Simulation summary

Na$_{2}$TlBr$_{3}$ [Immm, No. 71] | DFT-PBEsol | frequency of the lowest Γ-point optical mode (negative values denote imaginary frequencies): 36.13 1/cm | ε$_{∞}$ (isotropic average): 3.766 | orientationally averaged refractive index in the long-wavelength limit: 1.941
NaTiSe$_{4}$ [P2$_{1}$/c, No. 14], (010) biaxial strain, ε = +1% | DFT-HSE06 | longest Na–neighbour distance in the first coordination sphere: 3.649 Å | (010) out-of-plane strain: -0.838 %